A neutral Co antisite on the Zn site (Co_Zn) in ZnCoSc in P31m, no. 157 (27-atom supercell, referenced to the pure elements) was studied in HSE06 (remark: doubtful: it includes the strain energy of another functional's geometry), where its formation energy equals -4.99 eV.
Within r2SCAN, a neutral O vacancy (next to 5 Mg and 1 V) in Mg6VZnO8 in P4/mmm (32-atom cell, from the pure elements) is found to have a formation energy of 6.88 eV.
Within HSE06, a neutral vacancy on the In sublattice (V_In) (next to 2 Ge and 4 S) in In4GeS3 in I4/mmm, no. 139 (32-atom supercell, referenced to the pure elements) (remark: doubtful: it includes the strain energy of another functional's geometry) is found to have a formation energy of 0.72 eV.
Within PBEsol, TiSnSr2O6 in Fm-3m, no. 225 is found to have a heat of formation of -2.80 eV atom⁻¹.
Within LDA, a substitutional I impurity (I_Se) in Se in Pm-3m, no. 221 (1 in every 32 substituted) is found to have a DOS near E_F (about ±0.4 eV) of 0.508 states/eV per atom.
The (010) surface of Ag2CdSiSeTe3 in Cm (4.4 Å film) was studied in HSE06, where its computed minimum direct band gap equals 2.561 eV.
the SiGeO4(010) surface in Cmmm, no. 65 (12.3 Å slab) was studied in PBEsol, where its valence band maximum below the vacuum level equals 7.82 eV.
the RuCr2V3(101) surface in P4/mmm, no. 123 (11.0 Å slab) was studied in HSEsol (remark: doubtful: it includes the strain energy of another functional's geometry), where its γ_surf equals 3.69 J m-2.
Ga substituting for In (4-fold site) in CaMnIn4S8 in R3m (1 in 8) was studied in PBEsol+DMFT (remark: not the ground state), where its largest long-lived d-shell local moment in the paramagnetic state equals 4.554 μB and its maximum instantaneous local moment of a d shell equals 4.593 μB.
Within HSE12s, a neutral Sr antisite on the Ir site (Sr_Ir) in double perovskite IrCeSr2O6 (40-atom supercell) is found to have a total spin magnetic moment of the cell of 5 μB and a largest atomic spin magnetic moment of 1.281 μB.
Within vdW-DF-C09, Cs4OBr2 in I4/mmm, no. 139 (remark: doubtful: it includes the strain energy of another functional's geometry) is found to have a heat of formation of -1.85 eV atom⁻¹.
Within LDA, Sc incorporated on the Ti sublattice (Sc_Ti) in Sn3TiSSe7 in P3m1, no. 156 (1 in every 4 substituted) (remark: doubtful: it includes the strain energy of another functional's geometry) is found to have a substitution energy of -1.12 eV.